Simulation summary

Rh monomer on bare ZrN(100)
functional: transition-state theory on r2SCAN+rVV10
remark: this method missed its lab check on barriers; the program warned about an electronic state
jump rate per path along the easiest diffusion direction at 25 °C: 0.0080 s⁻¹
jump rate per path along the easiest diffusion direction at 100 °C: 5.9 s⁻¹
jump rate per path along the easiest diffusion direction at 250 °C: 11000 s⁻¹
jump rate per path along the easiest diffusion direction at 400 °C: 710000 s⁻¹

single adatom of Mo on the Cu(111) substrate capped with one pseudomorphic Zn layer
functional: transition-state theory on r2SCAN+rVV10
remark: not checked against measurements; functionals disagree on its spin; the added element's arrangement is assumed
jump rate per path along the easiest diffusion direction at 25 °C: 9.8e+10 s⁻¹

isolated B adatom on Mo(110)
functional: transition-state theory on PBEsol with r2SCAN+rVV10's prefactor
remark: the same calculation in r2SCAN+rVV10 missed its lab check on barriers
jump rate per path along the easiest diffusion direction at 25 °C: 4.7e-05 s⁻¹
jump rate per path along the easiest diffusion direction at 100 °C: 0.14 s⁻¹
jump rate per path along the easiest diffusion direction at 250 °C: 1200 s⁻¹
jump rate per path along the easiest diffusion direction at 400 °C: 180000 s⁻¹

single W adatom on monolayer h-BN
functional: transition-state theory on HSE06//r2SCAN+rVV10
remark: the same calculation in r2SCAN+rVV10 missed its lab check on barriers; the prefactor is assumed, and may be tenfold off; only a scale, as the barrier is under 3 kT
jump rate per path along the easiest diffusion direction at 25 °C: 5.1e+12 s⁻¹
jump rate per path along the easiest diffusion direction at 100 °C: 6.7e+12 s⁻¹
jump rate per path along the easiest diffusion direction at 250 °C: 9.8e+12 s⁻¹
jump rate per path along the easiest diffusion direction at 400 °C: 1.3e+13 s⁻¹

a single Pt adatom on TiN(111), with a full layer of O in the places of the next N
functional: transition-state theory on r2SCAN+rVV10
remark: this method missed its lab check on barriers; the adatom is metastable, as it's lower once it enters or rearranges the surface; an idealized termination
jump rate per path along the easiest diffusion direction at 25 °C: 2.6e+07 s⁻¹
jump rate per path along the easiest diffusion direction at 100 °C: 3.4e+08 s⁻¹
jump rate per path along the easiest diffusion direction at 250 °C: 6.4e+09 s⁻¹
jump rate per path along the easiest diffusion direction at 400 °C: 3.2e+10 s⁻¹

a single W adatom on W(110) with Ga in a quarter of its top layer
functional: transition-state theory on r2SCAN+rVV10
remark: not checked against measurements; the added element's arrangement is assumed
jump rate per path along the easiest diffusion direction at 25 °C: 1.6e-16 s⁻¹
jump rate per path along the easiest diffusion direction at 100 °C: 6.7e-11 s⁻¹
jump rate per path along the easiest diffusion direction at 250 °C: 0.00018 s⁻¹
jump rate per path along the easiest diffusion direction at 400 °C: 0.64 s⁻¹

a single Rh adatom on Rh(111) with Zn in a quarter of its top layer
functional: transition-state theory on r2SCAN+rVV10 with PBEsol's prefactor
remark: not checked against measurements; the slab's magnetism may be an artefact; the added element's arrangement is assumed
jump rate per path along the easiest diffusion direction at 25 °C: 4e+06 s⁻¹
jump rate per path along the easiest diffusion direction at 100 °C: 5.7e+07 s⁻¹
jump rate per path along the easiest diffusion direction at 250 °C: 1.2e+09 s⁻¹
jump rate per path along the easiest diffusion direction at 400 °C: 6.2e+09 s⁻¹

isolated Cu adatom on Ru(0001)
functional: transition-state theory on PBEsol with r2SCAN+rVV10's prefactor
remark: the same calculation in r2SCAN+rVV10 missed its lab check on barriers
jump rate per path along the easiest diffusion direction at 25 °C: 1.4e+10 s⁻¹
jump rate per path along the easiest diffusion direction at 100 °C: 3.7e+10 s⁻¹

single Cu adatom on graphene under 3% of biaxial tension
functional: transition-state theory on r2SCAN+rVV10
remark: this method missed its lab check on barriers; only a scale, as the barrier is under 3 kT
jump rate per path along the easiest diffusion direction at 25 °C: 1.3e+12 s⁻¹
jump rate per path along the easiest diffusion direction at 100 °C: 1.4e+12 s⁻¹
jump rate per path along the easiest diffusion direction at 250 °C: 1.5e+12 s⁻¹
jump rate per path along the easiest diffusion direction at 400 °C: 1.6e+12 s⁻¹

isolated Ir adatom on Ti(0001)
functional: transition-state theory on RPBE with PBEsol's prefactor
remark: the same calculation in r2SCAN+rVV10 missed its lab check on barriers
jump rate per path along the easiest diffusion direction at 25 °C: 2.3e+07 s⁻¹
jump rate per path along the easiest diffusion direction at 100 °C: 2.3e+08 s⁻¹
jump rate per path along the easiest diffusion direction at 250 °C: 3.1e+09 s⁻¹
jump rate per path along the easiest diffusion direction at 400 °C: 1.3e+10 s⁻¹

adsorbed Au monomer on fully H-capped Si(111) (one H per topmost Si)
functional: transition-state theory on PBEsol
remark: the same calculation in r2SCAN+rVV10 missed its lab check on barriers; it has partly or wholly broken a bond of the surface; the prefactor is assumed, and may be tenfold off
jump rate per path along the easiest diffusion direction at 25 °C: 1.3e+07 s⁻¹
jump rate per path along the easiest diffusion direction at 100 °C: 2.3e+08 s⁻¹
jump rate per path along the easiest diffusion direction at 250 °C: 6.3e+09 s⁻¹
jump rate per path along the easiest diffusion direction at 400 °C: 4.3e+10 s⁻¹

single Pd adatom on monolayer MoS2
functional: transition-state theory on r2SCAN+rVV10
remark: this method missed its lab check on barriers
jump rate per path along the easiest diffusion direction at 25 °C: 320000 s⁻¹
jump rate per path along the easiest diffusion direction at 100 °C: 8.5e+06 s⁻¹
jump rate per path along the easiest diffusion direction at 250 °C: 3.6e+08 s⁻¹
jump rate per path along the easiest diffusion direction at 400 °C: 2.9e+09 s⁻¹

a single Mo adatom on bare β-Mo2N(001)
functional: transition-state theory on r2SCAN+rVV10 with rev-vdW-DF2's prefactor
remark: this method missed its lab check on barriers; the adatom is metastable, as it's lower once it enters or rearranges the surface; the slab's magnetism may be an artefact
jump rate per path along the easiest diffusion direction at 25 °C: 10 s⁻¹
jump rate per path along the easiest diffusion direction at 100 °C: 1800 s⁻¹
jump rate per path along the easiest diffusion direction at 250 °C: 700000 s⁻¹
jump rate per path along the easiest diffusion direction at 400 °C: 1.9e+07 s⁻¹

Ir monomer on bare AlN(10-10)
functional: transition-state theory on rev-vdW-DF2 with r2SCAN+rVV10's prefactor
remark: the same calculation in r2SCAN+rVV10 missed its lab check on barriers; assumes that the spin changes freely along the path
jump rate per path along the easiest diffusion direction at 25 °C: 660000 s⁻¹
jump rate per path along the easiest diffusion direction at 100 °C: 1.4e+07 s⁻¹
jump rate per path along the easiest diffusion direction at 250 °C: 4.5e+08 s⁻¹
jump rate per path along the easiest diffusion direction at 400 °C: 3.1e+09 s⁻¹

a single Cu adatom on one layer of pseudomorphic Ru on Ta(110)
functional: transition-state theory on r2SCAN+rVV10
remark: not checked against measurements; the slab's magnetism may be an artefact; the clean slab's structure differs between functionals; the added element's arrangement is assumed; the prefactor is assumed, and may be tenfold off
jump rate per path along the easiest diffusion direction at 25 °C: 39 s⁻¹
jump rate per path along the easiest diffusion direction at 100 °C: 8600 s⁻¹
jump rate per path along the easiest diffusion direction at 250 °C: 4.5e+06 s⁻¹
jump rate per path along the easiest diffusion direction at 400 °C: 1.5e+08 s⁻¹

individual molybdenum adatom on a two-monolayer pseudomorphic ruthenium film on Ir(111)
functional: transition-state theory on RPBE with r2SCAN+rVV10's prefactor
remark: not checked against measurements; the added element's arrangement is assumed
jump rate per path along the easiest diffusion direction at 25 °C: 2800 s⁻¹
jump rate per path along the easiest diffusion direction at 100 °C: 180000 s⁻¹
jump rate per path along the easiest diffusion direction at 250 °C: 2.1e+07 s⁻¹
jump rate per path along the easiest diffusion direction at 400 °C: 2.9e+08 s⁻¹

isolated Zn adatom on Ni(111)
functional: transition-state theory on r2SCAN+rVV10 with RPBE's prefactor
remark: this method missed its lab check on barriers; only a scale, as the barrier is under 3 kT
jump rate per path along the easiest diffusion direction at 25 °C: 8.8e+10 s⁻¹
jump rate per path along the easiest diffusion direction at 100 °C: 1.5e+11 s⁻¹
jump rate per path along the easiest diffusion direction at 250 °C: 2.9e+11 s⁻¹
jump rate per path along the easiest diffusion direction at 400 °C: 4.2e+11 s⁻¹

isolated Co adatom on Ag(111)
functional: transition-state theory on RPBE with r2SCAN+rVV10's prefactor
remark: the same calculation in r2SCAN+rVV10 missed its lab check on barriers; only a scale, as the barrier is under 3 kT
jump rate per path along the easiest diffusion direction at 25 °C: 3.3e+11 s⁻¹
jump rate per path along the easiest diffusion direction at 100 °C: 4.8e+11 s⁻¹
jump rate per path along the easiest diffusion direction at 250 °C: 7.3e+11 s⁻¹
jump rate per path along the easiest diffusion direction at 400 °C: 9.2e+11 s⁻¹

a single Co adatom on Al(111)
functional: transition-state theory on RPBE with r2SCAN+rVV10's prefactor
remark: the same calculation in r2SCAN+rVV10 missed its lab check on barriers; functionals disagree on its spin
jump rate per path along the easiest diffusion direction at 25 °C: 6.7e+09 s⁻¹
jump rate per path along the easiest diffusion direction at 100 °C: 2.4e+10 s⁻¹
jump rate per path along the easiest diffusion direction at 250 °C: 1e+11 s⁻¹

isolated Ni_ad on pseudomorphic Ni_2ML/Co(0001)
functional: transition-state theory on r2SCAN+rVV10 with RPBE's prefactor
remark: not checked against measurements; the added element's arrangement is assumed; only a scale, as the barrier is under 3 kT
jump rate per path along the easiest diffusion direction at 250 °C: 2.2e+11 s⁻¹
jump rate per path along the easiest diffusion direction at 400 °C: 3.7e+11 s⁻¹